r²SCAN+rVV10 predicts that the neutral Vac<sub>Ru</sub> defect in SrRu<sub>2</sub>Sb<sub>2</sub> (I4/mmm, tetragonal) (Ru-rich regime) has a defect formation enthalpy ΔH<sub>f</sub> of 0.09 eV.
DFT-r2SCAN predicts that Sr<sub>2</sub>Pd<sub>7</sub> (R-3m, rhombohedral) has an E<sub>form</sub> of -0.49 eV per atom.
r²SCAN+rVV10 predicts that CdZn<sub>2</sub>Te<sub>3</sub> (Cc, monoclinic) has a compression modulus of 49 GPa.
DFT-HSE06 predicts that ordered CdTe<sub>0.5</sub>Se<sub>0.5</sub> (P-4m2, tetragonal) has a calculated minimum direct band gap of 1.32 eV and a calculated energy gap including spin-orbit interaction of 1.07 eV.
DFT-r2SCAN gives MgZr<sub>2</sub>N<sub>3</sub> (Pnma, orthorhombic) an average volume per atom of 11.6 Å^3/atom.
DFT-HSE06 gives MnGe<sub>2</sub>Se<sub>4</sub> (C2/m, monoclinic) a calculated VBM–CBM gap of 0.52 eV.
DFT-HSE06 gives ordered Bi<sub>2</sub>Te<sub>2.5</sub>S<sub>0.5</sub> (R-3m, rhombohedral) a calculated VBM–CBM gap of 0.70 eV.
DFT-HSE06 predicts that ZrMoO5 (C2/c) has a calculated minimum direct band gap of 3.68 eV, a calculated energy gap including spin-orbit interaction of 3.64 eV, a volumetric mass density of 3.63 g/cm^3 and a formation energy with respect to competing phases of 80 meV/atom.